DFT results

Zr2Rh [I4/mmm, No. 139] / GGA-PBEsol / DOS within ~0.2 eV of EF 0.788 states/eV per atom / average Fermi velocity 3.509 10⁵ m/s